Computed values

* S in place of one Si atom 6.1 Å below the Si-terminated CoSi2(111) surface: rev-vdW-DF2 (remark: this method missed its lab check on pure metals; the thin clean slab is slightly more stable with its upper planes slid) S-for-Si substitutional energy with μ(S) = E(H₂S, gas) − E(H₂, gas) and μ(Si) = E(solid Si) per atom 0.78 eV
* substitutional In at a top-layer Al site of the Al-terminated Al₃Ta(110) surface: RPBE on rescaled rev-vdW-DF2 geometries (remark: the same calculation in rev-vdW-DF2 missed its lab check on pure metals) ΔE_sub (In from InH₃(g) − 3/2 H₂(g), Al to Al(s)) -1.55 eV, segregation energy relative to the equivalent site 5.3 Å below the surface (negative if this site is favored) -1.03 eV
* B in place of one Mo atom in the top plane of the stepped Mo(321) surface: rev-vdW-DF2 (remark: this method missed its lab check on pure metals) ΔE_sub (B from BH₃(g) − 3/2 H₂(g), Mo to Mo(s)) -1.56 eV, segregation energy relative to the equivalent site 4.0 Å below the surface (negative if this site is favored) -2.44 eV
* O in place of one Mo atom 2.4 Å below the Si-terminated Mo3Si(110) surface, O relaxes off the site: BEEF-vdW on rescaled rev-vdW-DF2 geometries (remark: the same calculation in rev-vdW-DF2 missed its lab check on pure metals) O-for-Mo substitutional energy with μ(O) = E(H₂O, gas) − E(H₂, gas) and μ(Mo) = E(solid Mo) per atom 2.78 eV, segregation energy relative to the equivalent site 4.1 Å below the surface (negative if this site is favored) -0.22 eV
* Zn in place of one Co atom 2.1 Å below the Al/Co-terminated CoAl(110) surface: RPBE on rescaled rev-vdW-DF2 geometries (remark: the same calculation in rev-vdW-DF2 missed its lab check on pure metals) incorporation energy of Zn in place of Co with respect to crystalline Zn and ferromagnetic crystalline Co 1.06 eV, segregation energy relative to the equivalent site 4.1 Å below the surface (negative if this site is favored) -0.59 eV
* Ga-doped stepped Ir(211) (one substitutional dopant in the top plane): rev-vdW-DF2 (remark: this method missed its lab check on pure metals) ΔE_sub (Ga from GaH₃(g) − 3/2 H₂(g), Ir to Ir(s)) -3.44 eV, segregation energy relative to the equivalent site 4.6 Å below the surface (negative if this site is favored) -1.80 eV
* B in place of one Cu atom 5.4 Å below the Cu(100) surface: rev-vdW-DF2 (remark: this method missed its lab check on pure metals) ΔE_sub (B from BH₃(g) − 3/2 H₂(g), Cu to Cu(s)) 0.72 eV
* Pt in place of one Nb atom 4.1 Å below the Si-terminated NbSi2(10-12) surface: BEEF-vdW on rescaled rev-vdW-DF2 geometries (remark: the same calculation in rev-vdW-DF2 missed its lab check on pure metals) ΔE_sub (Pt from Pt(s), Nb to Nb(s)) 1.55 eV
* one substitutional gallium atom on the molybdenum sublattice 2.3 Å beneath the Mo/Si-terminated (110) facet of tetragonal-phase MoSi₂: RPBE on rescaled rev-vdW-DF2 geometries (remark: the same calculation in rev-vdW-DF2 missed its lab check on pure metals) ΔE_sub (Ga from GaH₃(g) − 3/2 H₂(g), Mo to Mo(s)) 2.37 eV, segregation energy relative to the equivalent site 4.6 Å below the surface (negative if this site is favored) -0.57 eV
* one Cl atom filling a single Al vacancy 2.1 Å beneath the Al/Ru-terminated (110) facet of RuAl: RPBE on rescaled rev-vdW-DF2 geometries (remark: the same calculation in rev-vdW-DF2 missed its lab check on pure metals) energy to replace one aluminum atom with chlorine, referred to gaseous HCl less half a molecule of H₂ and to solid aluminum 5.28 eV, segregation energy relative to the equivalent site 4.2 Å below the surface (negative if this site is favored) -0.14 eV
* Al(111) with one top-layer Al atom replaced by F, F relaxes off the site: BEEF-vdW on rescaled rev-vdW-DF2 geometries (remark: the same calculation in rev-vdW-DF2 missed its lab check on pure metals) energy to replace one aluminum atom with fluorine, referred to gaseous HF less half a molecule of H₂ and to solid aluminum -1.30 eV, segregation energy relative to the equivalent site 4.7 Å below the surface (negative if this site is favored) -1.66 eV
* NiSi(010) surface (Ni/Si-terminated) containing one Si_Ni defect at a depth of 3.3 Å, axes b < a < c: r2SCAN+rVV10 on rescaled rev-vdW-DF2 geometries (remark: the same calculation in rev-vdW-DF2 missed its lab check on pure metals) incorporation energy of Si in place of Ni with respect to crystalline Si and ferromagnetic crystalline Ni 2.66 eV, segregation energy relative to the equivalent site 5.0 Å below the surface (negative if this site is favored) -0.07 eV
* substitutional P at the Zr site 4.6 Å below the Si-terminated ZrSi₂(021) surface, axes c < a < b, P relaxes off the site: r2SCAN+rVV10 on rescaled rev-vdW-DF2 geometries (remark: the same calculation in rev-vdW-DF2 missed its lab check on pure metals; metastable, as a structure with a displaced host atom lies lower) ΔE_sub (P from PH₃(g) − 3/2 H₂(g), Zr to Zr(s)) 4.28 eV
* I in place of one Co atom 4.0 Å below the ferromagnetic Co(0001) surface: RPBE on rescaled rev-vdW-DF2 geometries (remark: the same calculation in rev-vdW-DF2 missed its lab check on pure metals) E_sub (I from HI(g) − ½ H₂(g), Co to FM bulk Co) 3.38 eV
* substitutional Ta at the W site 3.1 Å below the Si-terminated (112) surface of tetragonal WSi₂: RPBE on rescaled rev-vdW-DF2 geometries (remark: the same calculation in rev-vdW-DF2 missed its lab check on pure metals) ΔE_sub (Ta from Ta(s), W to W(s)) -0.08 eV, segregation energy relative to the equivalent site 5.1 Å below the surface (negative if this site is favored) -0.02 eV
* O in place of one N atom in the top plane of the TiN(100) surface: RPBE on rescaled rev-vdW-DF2 geometries (remark: the same calculation in rev-vdW-DF2 missed its lab check on pure metals) substitution energy (O taken from gaseous H2O minus H2, N returned to gaseous NH3 minus 3/2 H2) -0.59 eV